We ran RPBE//r²SCAN+rVV10 on the etch step (*Si)GeH2(OH) + HF(g) → *SiH + GeH2F(OH)(g) (HF breaking the last Ge-Si back bond) on Si(111) capped by a monolayer of H, one on each topmost Si (surface unit cell of 1.15 nm²) (remark: not checked against measurements) and found that its adsorption energy before reaction (negative if bound) is -0.29 eV, its reaction energy (from the separated reactants to the separated products) is -0.49 eV, its reaction energy (from the separated reactants to the adsorbed products, before desorption) is -0.32 eV and its desorption energy of the gaseous product is -0.17 eV.
When Fe substituting for Zr in monoclinic ZrO₂ (P2₁/c) (charge 0, spin 2, about C1 symmetry, nucleus: Zr with 7 O at 2.04 to 2.27 Å, 3.15 Å from the atom with the most spin) is calculated with DFT-HSE06 (remark: the ground state is unsure), the net spin on the atom (in its Voronoi cell) is 0.002 electrons and the net s spin on the atom (in its PAW sphere) is 0.002 electrons.
When an O atom (neighbours Ga at 1.90 Å (which has 3 O), Ga at 1.93 Å (5 O), In at 2.32 Å (3 O), In at 2.33 Å (5 O); 2.24 Å from the defect) at an O vacancy holding one H (charge -1; as H on metal; the missing O was bonded to 2 In and 1 Ga; nearest metals Ga at 1.8 Å, In at 2.2 Å, In at 2.2 Å, Ga at 3.4 Å and In at 3.5 Å) in amorphous indium gallium zinc oxide with an atomic ratio of In:Ga:Zn = 2:3:1 is calculated with r²SCAN ΔSCF (remark: not checked against measurements; a learned potential made the glass; it may ionize in a larger cell; metals trap two of the electrons, and in HSE06 such forms are almost never as stable as charge +1; includes a lasting rearrangement of the glass; without the cell's charged background, about 0.2 eV higher per unit of positive charge), the core-level O 1s binding-energy shift (relative to its element's mean in the defect-free film) is 0.50 eV.
When one Li atom on suspended single-layer 1H-MoSe₂ with a vacancy cluster of one Mo plus its six nearest-neighbour Se atoms (relaxed adsorption geometry) is calculated with r²SCAN+rVV10, the Bader charge of Li is 0.90 e, the Hirshfeld moment of Li is 0.01 μB, the net spin moment is 1 μB, the shortest Li-Se distance is 3.06 Å and the shortest Li-Mo distance is 3.30 Å.
We ran transition-state theory on HSE06-D3(BJ)//r²SCAN+rVV10 on the reaction C2H4(g) → C2H4* (addition to dangling bonds; one C atom bonds to each site) at the two atoms of one dimer (bare Ge and bare Ge) on bare Si(001)-2×1 surface (surface cell area 2.36 nm²) (remark: r2SCAN+rVV10 missed its lab check on barriers) and found that its log10 of the rate constant of crossing the barrier in s⁻¹ (from the adsorbed state, 800 °C) is 10.6 and its log10 of the rate constant of crossing the barrier in s⁻¹ (from the adsorbed state, 1000 °C) is 10.9.
We ran PW6B95-D3(BJ)//ωB97X-D3(BJ) on the gas-phase reaction RuCp2 + Si(OH)(NH2)3 → Ru(OSi(NH2)3)Cp + CpH (second reactant: a molecular model of a silanol on nitride; surface modeled: silicon nitride) (remark: not checked against measurements; the saddle lies below the separated products; another of the model's groups binds in the highest saddle, which may lie too low; part of the path wasn't followed, so the barrier may be higher) and found that its activation enthalpy at 298 K (from separated reactants, singlet path) is 174.9 kJ/mol.
When an O atom (neighbours In at 2.13 Å (which has 5 O), In at 2.14 Å (5 O), In at 2.16 Å (5 O), In at 2.22 Å (6 O)) in amorphous indium gallium zinc oxide with an atomic ratio of In:Ga:Zn = 10:1:1 (defect-free quenched model 3 in its rearranged, lower-energy state, convolved with a 1 eV broadening function, energy axis calibrated on the observed ZnO peak) is calculated with r²SCAN with half a core hole (remark: such values missed their lab check; a learned potential made the glass), the onset of the O K-edge absorption (where the cross-section reaches 0.25 Mb) is 531.28 eV, the centroid of the O K-edge absorption (over 528 to 548 eV) is 538.79 eV, the peak energy of the O K-edge absorption (1st of 4 peaks) is 533.3 eV, the peak energy of the O K-edge absorption (2nd of 4 peaks) is 536.0 eV, the peak energy of the O K-edge absorption (3rd of 4 peaks) is 539.7 eV and the peak energy of the O K-edge absorption (4th of 4 peaks) is 545.8 eV.
We ran PBEsol on HSE06 geometries on Fe at an interstitial site in beta-Si₃N₄ (charge +2, spin 2, about Ci symmetry, nucleus: Si with 4 N at 1.72 to 1.78 Å, 3.47 Å from the atom with the most spin, mean of 2 alike, the highest in isotropic coupling's size of 3 such) and found that its net spin on the atom (in its Voronoi cell) is 0.002 electrons.